DFT results

Calculations on the (010) surface of marcasite-type OsP2 (Pnnm) (5.9 Å film) with LAK yield an electron affinity of 4.8 eV.
Calculations on a two-dimensional crystal of Bi2Sb4Se2Te7 (Cm, no. 8) (number of layers: 1) with PBE+D3 (remark: doubtful) yield an electron affinity of 4.4 eV.
Calculations on a two-dimensional crystal of WSe2 with r2SCAN yield an electron affinity of 3.7 eV.
With PBEsol, we obtain for the (11-20) surface of Al2AsSb (R3m) (6.3 Å film) an electron affinity of 4.9 eV.
Calculations on the (001) surface of HfGeO4 (I41/a) (10.4 Å film) with PBEsol yield an electron affinity of 3.8 eV.
With LDA, we obtain for the (010) surface of Bi3SbSeTe5 (Cm) (6.5 Å film) (remark: doubtful: the cells may differ in a second way, such as a distortion that only some of them made, so their differences needn't come from the stated change) an electron affinity of 4.6 eV.
In experiments on Sb2Se3 (Pnma), the electron affinity is 4.15 eV. Calculations on a two-dimensional crystal of Sb2Se3 (Pnma, no. 62) (number of layers: 1) with HSE06@PBE yield an electron affinity of 4.1 eV.
Experimentally, Ga2O3 (C2/m) has an electron affinity of 4 eV. Calculations on the (0001) facet of α-Ga2O3 (film 6.8 angstroms in thickness) with PBE+D3(BJ) yield an electron affinity of 4.5 eV.